Computed values

compound & symmetry & functional & elastic constant (C11) [GPa] & elastic constant (C12) [GPa] & elastic constant (C44) [GPa] \\
\hline
cubic CaSc$_6$Se$_8$ & Fm$\bar{3}$m, No. 225 & r2SCAN meta-GGA & 173 & 26.7 & 38.8 \\